Computed values

MoNiPt2 (space group Pmmm) was studied in r²SCAN, where its nearest-neighbour Pt–Pt distance equals 2.63 Å and its Mo–Ni nearest-neighbor distance equals 2.67 Å.
Within r²SCAN, Mg6Pt5 (space group Cmmm) is found to have a Pt 5d partial density of states at the Fermi level per eV per Pt atom of 0.19.
CaPdZnGa2 (space group I-4m2) was studied in r²SCAN, where its maximum ρλ over the transport axes equals 11.4 ×10⁻¹⁶ Ω m².
Ag4InF7 (space group P-1) was studied in HSE, where its calculated band gap equals 1.88 eV.
Sc2Rh3Zn2 (space group C2/m) was studied in r²SCAN, where its Zn quadrupolar coupling constant C_Q (absolute value) equals 13.3 MHz and its highest ν_NQR(Zn) equals 3.63 MHz.
Within r²SCAN, Ca2Rh3PtAs4 (space group P-4m2) is found to have a mean Bader effective charge Q_B of Ca of 1.44 e, a mean Bader effective charge Q_B of Rh of -0.47 e, a mean Bader effective charge Q_B of Pt of -0.65 e and a mean Bader effective charge Q_B of As of -0.20 e.
C20H24N2O14Rb2 (space group P-1) was studied in r2SCAN+rVV10, where its heat of formation equals -0.67 eV per atom.
HfSbS (space group C2/m) was studied in r²SCAN, where its Hf–S nearest-neighbor distance equals 2.53 Å and its Hf–Sb nearest-neighbor distance equals 3.01 Å.